{"compound": "SnAl2Au8", "space_group": "C2/m", "method": "r²SCAN", "permittivity at 633 nm (ε1)": -18, "permittivity at 633 nm (ε2)": 22}